DFT results

| Crystal | Space group | Case | Functional | Volume [Å³/atom] |
|---|---|---|---|---|
| Au2RuCo | I-4m2 | - | OFR2 | 14.9 |
| SnPb3STe3 | R3m | -1% uniaxial strain along [0001] | PET-OMAD-S (machine-learned potential) | 30.7 |
| In2AlCo4Ge | Pmmm | +4.5% biaxial strain in the (001) plane | CHGNet 0.3.0 (machine-learned potential) | 14.2 |
| GaSrN | P4/nmm | -1% uniaxial strain along [100] | r2SCAN+D3(BJ) | 18.3 |